Simulation summary

PBEsol predicts that a neutral Sr vacancy (V(Sr)) (5-fold site) in SrRuO3 in C2221 (40-atom supercell, elemental reference states) has a formation energy E_f of 5.57 eV.
MGGAC predicts that a (0001) slab of Ni2Sn3 (around 12 angstroms thick, outermost tin swapped out for indium) (remark: doubtful) has an electronic density of states near the Fermi level (within about 0.2 eV) of 0.416 states/eV per atom.
When Mn3SnN (perovskite, Pm-3m) is measured, the saturation moment per atom is 0.396 μB (ferromagnetic, per Mn atom). PBEsol gives Mn3SnN in Cmcm a total magnetic moment per atom of 1.20 μ_B/atom.
MACE-MPA-0+D3(BJ) (machine-learned potential) predicts that H6Cd2SeSBr6 in P1 has a GH of 5.56 GPa, a modulus of elasticity (Hill average) of 14.64 GPa, a maximum zone-centre vibrational frequency of the computational cell of 2147 cm^-1 and a VRH Poisson's ratio of 0.318.